DFT results

Task: estimate the HISS result for the (010) facet of Al5NAs4 [Cm] (3.8 Å film) (remark: doubtful: it includes the strain energy of another functional's geometry).
Answer: surface energy 0.59 J m⁻²

Q: What does DFT-r2SCAN give for a neutral S antisite on the Se site in a sheet of Pt2S3Se (36-atom cell, from the pure elements)?
A: The defect formation energy is -0.05 eV.